DFT results

single W adatom at an A step (with a square microfacet) of Ag(111) / transition-state theory on RPBE with r2SCAN+rVV10's prefactor (remark: the same calculation in r2SCAN+rVV10 missed its lab check on barriers; the adatom is metastable, as it's lower once it enters or rearranges the surface; the prefactor is assumed, and may be tenfold off; only a scale, as the barrier is under 3 kT) / push-out rate per path for descending the step at 25 °C 4.5e+11 s⁻¹ / push-out rate per path for descending the step at 100 °C 5.3e+11 s⁻¹ / push-out rate per path for descending the step at 250 °C 6.5e+11 s⁻¹ / push-out rate per path for descending the step at 400 °C 7.2e+11 s⁻¹
stepped Pt(100) surface with a single Cu adatom at a close-packed step / transition-state theory on PBEsol with r2SCAN+rVV10's prefactor (remark: the same calculation in r2SCAN+rVV10 missed its lab check on barriers; the prefactor is assumed, and may be tenfold off) / push-out rate per path for descending the step at 25 °C 7.8e-10 s⁻¹ / push-out rate per path for descending the step at 100 °C 1.8e-05 s⁻¹ / push-out rate per path for descending the step at 250 °C 1.7 s⁻¹ / push-out rate per path for descending the step at 400 °C 950 s⁻¹